bilayer with CdPSe$_{3}$ on top of BiTeCl by HSE06 with r2SCAN's spin-orbit shift → calculated band gap E$_{g}$ of the bottom layer 1.54 eV, calculated band gap E$_{g}$ of the top layer 2.37 eV
bilayer with MoSe$_{2}$ on top of SnSb$_{2}$Te$_{4}$ by HSE06 with r2SCAN's spin-orbit shift → calculated band gap E$_{g}$ of the bottom layer 0.585 eV, calculated band gap E$_{g}$ of the top layer 1.79 eV
bilayer with PbI$_{2}$ on top of MoSe$_{2}$ by HSE06 with r2SCAN's spin-orbit shift → calculated band gap E$_{g}$ of the bottom layer 1.79 eV, calculated band gap E$_{g}$ of the top layer 2.54 eV
Ca(OH)2 on Mo0.5W0.5S2 by HSE06 with r2SCAN's spin-orbit shift → calculated band gap E$_{g}$ of the bottom layer 2.05 eV, calculated band gap E$_{g}$ of the top layer 5.13 eV